Simulation summary

[r²SCAN on r²SCAN+rVV10 geometries] amorphous SiO2 surface with Si-CH3 species at an areal density of 4.1 nm⁻², C atom (in a molecule with no bond to the surface; bonded to 2 H, O and C; one of 4 alike) of intact adsorbed Si(OEt)4, surface coverage 0.69 nm⁻² (remark: one small patch, and a learned potential made the glass): Q_Bader of C (ground state) = 0.52 e, Bader charge on C in the core-hole state, including the charge of the hole = -0.57 e, adsorbate's uptake of Bader electrons in response to core ionisation (overstates the charge transfer) = 0.04, range of initial-state C 1s core-level shifts among like atoms (max − min) = 0.25 eV